## AlMe2Cl adsorbed on fluorinated rutile TiO2(110), with 5.2 terminal F and 5.2 bridging F per nm², not dissociated, surface concentration 0.87E14 cm-2
r²SCAN+rVV10 results
remark: the gap nearly closes, so it's sensitive to the cell and method; the surface is metastable, as it has a lower form; at best metastable, as a reacted form is lower in r2SCAN+rVV10
shortest bond from adsorbate Al to surface F: 1.76 Å
largest change in Al-C bond length on adsorption: 0.094 Å

## Se on Hf's site in free-standing monolayer 1T-HfSe2
rev-vdW-DF2 results
remark: depends on the cell's size; not checked against measurements
formation energy when neutral (from solid Se and hcp Hf): 4.64 eV
formation energy when neutral (Hf-rich): 6.56 eV
formation energy when neutral (Se-rich): 0.82 eV

## gaseous Mo(allyl), name: (allyl)molybdenum
binary-encounter-Bethe (BEB) theory on Hartree-Fock orbitals with an ωB97M-V threshold results
remark: not checked against measurements; Hartree-Fock's electronic state may differ from DFT's
electron-impact ionization rate coefficient (Maxwellian electrons, kT = 2 eV): 1.3e-15 m³/s
electron-impact ionization rate coefficient (Maxwellian electrons, kT = 3 eV): 7e-15 m³/s
electron-impact ionization rate coefficient (Maxwellian electrons, kT = 5 eV): 3.2e-14 m³/s
electron-impact ionization rate coefficient (Maxwellian electrons, kT = 10 eV): 1.3e-13 m³/s

## reaction Ti(NH2)CpCl* → TiCpCl* + NH2* on N/Ti-terminated TiN(100)
RPBE//rev-vdW-DF2 results
remark: this method puts whole depositions too far uphill
reaction energy (each species adsorbed separately): 0.97 eV

## Li4Ba3Bi4 (#71), r2SCAN-optimized geometry with lattice parameters a < b < c
r²SCAN+SOC + Boltzmann transport with a constant mean free path results
remark: not checked against measurements; without dispersion, so weakly bound layers or chains may lie too far apart
transverse orbital magnetoresistance Δρ/ρ (averaged over three axes, with field times mean free path at 100 T nm): 2.2 %
transverse orbital magnetoresistance Δρ/ρ (averaged over three axes, with field times mean free path at 1000 T nm): 100 %
longitudinal orbital magnetoresistance Δρ/ρ (averaged over three axes, with field times mean free path at 100 T nm): 0.49 %
longitudinal orbital magnetoresistance Δρ/ρ (averaged over three axes, with field times mean free path at 1000 T nm): 7.4 %

## CHNH2* → NH2* + CH* reaction on nickel-terminated δ-Ni2Si(100) (axes b < a < c)
harmonic transition-state theory on RPBE//rev-vdW-DF2 results
log10 of the forward rate constant in s⁻¹ (200 °C): -0.4
log10 of the forward rate constant in s⁻¹ (300 °C): 2.0
log10 of the forward rate constant in s⁻¹ (400 °C): 3.7
log10 of the backward rate constant in s⁻¹ (300 °C, per site at unit coverages): -0.1

## NiSi (#62), B in an interstitial position, most favorable B site, 4 Si + 6 Ni coordination, μ_B = μ(α-rhombohedral B)
r²SCAN+rVV10 on rescaled r²SCAN geometries results
remark: not checked against measurements
solution energy (without zero-point energy): 2.13 eV

## gaseous MoO2(NH2), name: amidodioxomolybdenum
ωB97X-D3(BJ) results
Hirshfeld charge on the Mo atom: 0.84 e
Hirshfeld charge on each O atom: -0.39 e
Hirshfeld charge on the amido ligand: -0.07 e
Hirshfeld spin population on the Mo atom: 0.95
Hirshfeld spin population on each O atom: 0.03
Hirshfeld spin population on the amido ligand: 0.00

## 4H-SiC, defect pair of a substitutional Cl impurity at the C site and H in an interstitial position, 4H polytype, charge +1, C1 symmetry, local vibrational mode: the 2nd highest of 3, a bend or wag of H across its bond to Si
RPBE at r²SCAN's lattice results
harmonic wavenumber: 1372 cm-1

## single K atom on Se-deficient freestanding monolayer 1T-PtSe2, one Se atom removed from the top surface, transition-state structure for through-plane migration across the sheet
r²SCAN+rVV10 results
height above the sheet's mid-plane: -0.92 Å
Bader charge of K: 0.77 e
Hirshfeld moment of K: 0.01 μB
net spin moment: 1 μB
shortest K-Se distance: 2.88 Å
shortest K-Pt distance: 2.89 Å

## first intermediate in the aqueous cleavage of the Si-O bond of SiF3-OSi(OH)3 (a cluster model of SiO2) by water (helped by ethylenediamine), 3 further explicit waters, etchant at 1 mol/L, associative path; at this point: adduct
B3LYP-D4/C-PCM results
Si-O distance (bond to the leaving group): 1.623 Å

## a-In–Ga–Zn–O with cation ratio In:Ga:Zn = 2:1:1, Zn atom (bonded to 3 O; to 4 O without the defect; 2.94 Å from the defect) at interstitial H (charge -1; as a hydroxyl; nearest metals Ga at 2.4 Å, In at 2.7 Å, In at 2.9 Å, Zn at 2.9 Å and In at 3.1 Å)
r²SCAN results
remark: such values missed their lab check; a learned potential made the glass; the structure isn't a minimum in HSE06; it may ionize in a larger cell; metals trap two of the electrons, and in HSE06 such forms are almost never as stable as charge +1; includes a lasting rearrangement of the glass; the sign means little, as η is near 1
quadrupole coupling C_Q of ⁶⁷Zn: 13.7 MHz
field-gradient asymmetry η: 0.91